formula  case  functional  remark  Arrhenius activation energy at 250 °C, relative to the adsorbed state [eV]  log10[k(250 °C)/s⁻¹] for the adsorbed precursor state reacting  log10(k_−1/s⁻¹) for the reverse step at 250 °C  lg of the reactive collision probability at the surface at 250 °C
hydroxylated monoclinic ZrO$_{2}$($\bar{1}$11) with 4.5 bridging OH nm⁻²  reaction C6H11O* + H2 → C6H12O + H* at a full inhibitor layer of 3-hexyne (bound by hexyne + H* → C6H11*; 3.0 per nm²), 1.33 nm² surface unit cell, gas-phase pressure of 10 Pa  transition-state theory on ωB97M-V//r2SCAN+rVV10  r2SCAN+rVV10 missed its lab check on layers' densities and losses; a higher saddle may lie on the way  1.44  -2.4  10.9  -18.7